First-principles data

intermetallic Co$_2$NiPt (Ama2) by DFT (r2SCAN) => bulk modulus 228 GPa
antiperovskite Co$_3$ZnC by DFT (PBEsol) => bulk modulus 249 GPa